Calculated properties

formula	symmetry	system	theory	remark	result	expt.
orthorhombic In4GaP5 (100) surface	Imm2	t_film = 6.1 Å	DFT (PBEsol)	-	surface energy 0.76 J/m2	-
TiPt3Si4	Pm	Ge substituting for Si (site 2 of 4), 1 in 16	DFT (r2SCAN)	-	density of states within about 0.4 eV of the Fermi level 0.441 states/eV per atom	-
theta-aluminum oxide (001) surface	-	t_film = 10.9 Å	DFT (PBE)	doubtful: it includes the strain energy of another functional's geometry	surface energy 1.52 J/m2	Al2O3 (phase not stated): mean surface energy 0.905 J/m² (polycrystal)
orthorhombic GeSiO4	Cmmm	-	DFT (PBEsol)	-	lattice constant a 6.062 Å; lattice constant b 6.129 Å; lattice constant c 2.785 Å	-
triclinic Ge3Si13	P1	Ga replacing Si (Ga_Si) (site 4 of 13), 1/26 substitution	MS2	doubtful: it includes the strain energy of another functional's geometry	substitution energy 0.86 eV	-
A-type yttria	P-3m1	neutral H interstitial (H_i), 30-atom host supercell, O-rich regime	DFT (PBE)	doubtful: it includes the strain energy of another functional's geometry	defect formation energy 2.89 eV	-
rhombohedral ZrVC2 (11-20) surface	R-3m	t_film = 9.3 Å	DFT (PBEsol)	-	surface energy 3.06 J/m2	-
Nb2RuPt	P4/mmm	(110) surface, 6.0 Å film	DFT (r2SCAN)	-	surface energy 2.43 J/m2	-
triclinic HfMn3Fe3Si5Ge	P1	-	PET-OMat-S (machine-learned potential)	not the ground state	bulk modulus 161 GPa	-
fcc palladium (001) surface	-	t_film = 9.8 Å	rVV10	doubtful: it includes the strain energy of another functional's geometry	surface energy 1.81 J/m2	Pd (fcc, Fm-3m): mean surface energy 2.1 J/m²
TiCuAl4	I-4m2	neutral N interstitial, 24-atom cell, from the pure elements	PET-OMat-S (machine-learned potential)	-	defect formation energy -0.36 eV	-
tetragonal KFe2As2 (101) surface	I4/mmm	t_film = 3.6 Å	DFT (r2SCAN)	doubtful: the k-mesh, or the interpolation on it, may be too coarse	largest spin moment on one atom 2.288 μB	-
SnSiO4	I41md	-	mBJ	-	calculated band gap 4.24 eV	-
monoclinic Ge4STe3	Cm	neutral F interstitial (F_i), 32-atom supercell	DFT (r2SCAN)	-	largest shift of a host atom 0.471 Å	-
BiSbTe3	P2/m	sheet, 2 layers	PBE0@PBE	-	ionization energy 5.14 eV	-
indium monoselenide (InSe)	-	Zn replacing In (Zn_In) in a sheet, 1/24 substitution	DFT (PBE)	doubtful: a missing or small moment may come from starting with too little spin, or none	net spin moment of the cell 0.000 μB; largest spin moment on one atom 0.000 μB	-
triclinic Ga2Al3As3Sb2	P1	neutral antisite Al on the Ga sublattice (Al_Ga) (next to 3 As and 1 Sb), 30-site supercell, all Δμ = 0 relative to the elemental phases	DFT (PBE)	-	defect formation energy -0.21 eV	-
monoclinic SnGeBi2Sb2Te8	Cm	-	PBE+D3(BJ)	-	density 6.997 g/cm³; mean distance to the nearest neighbour 2.996 Å; lattice constant a 27.54 Å; lattice constant b 4.321 Å; lattice constant c 7.505 Å; β of the conventional cell 95.39 °	-
cubic Nb6BiSb	Pm-3	neutral missing Sb atom (v_Sb), 32-site supercell, all Δμ = 0 relative to the elemental phases	DFT (r2SCAN)	doubtful: it includes the strain energy of another functional's geometry	defect formation energy 5.42 eV	-
monoclinic GeSiN2O (100) surface	P21	t_film = 4.8 Å	DFT (LDA)	doubtful: it includes the strain energy of another functional's geometry	surface energy 1.80 J/m2	-
Zn2PBr	R3m	sheet, 2 layers	hybrid DFT (HSE06)	doubtful	electron affinity 3.65 eV	-
wurtzite gallium(III) nitride	-	neutral missing N atom (v_N), 36-atom supercell	DFT (PBE)	doubtful	net spin moment of the cell 0.420 μB; largest spin moment on one atom 0.034 μB	-
Hf4TiN5	I4/mmm	-	DFT (PBE)	-	density of states within about 0.4 eV of the Fermi level 0.334 states/eV per atom	-
rhombohedral CdAsSe3	R-3	-	PET-OMAD-S+D3(BJ) (machine-learned potential)	-	elastic constant C44 13.91 GPa; highest zone-centre vibration of the computed cell 288.2 cm⁻¹; Poisson's ratio (Hill average) -0.184	-